First-principles data

| Compound | Symmetry | System | Functional | Remark | Result |
|---|---|---|---|---|---|
| BaTiO3 | C2221 | Cl on O's site, site 4b at 0 0.52 0.25 | DD-RSH-CAM | further charges may be stable | transition level below conduction band (+1/0) 0.52 eV |
| InGaN$_{2}$ | I$\bar{4}$2d, no. 122 | Ce on the In site | r2SCAN with HSE06 band edges | further charges may be stable | transition level below conduction band (+1/0) 0.17 eV |
| orthorhombic LaScO$_{3}$ | - | Zr on the La site | r2SCAN with HSE06 band edges | - | transition level below conduction band (0/-1) 0.52 eV |
| AgMoSbO$_{6}$ | P$\bar{3}$1c, no. 163 | O-site vacancy | DD-RSH-CAM | further charges may be stable; The perfect crystal gains by a distortion that a defect or a carrier set off in another calculation, so it is probably unstable at 0 K, and these numbers are for the undistorted form | transition level below conduction band (+2/+1) 0.86 eV |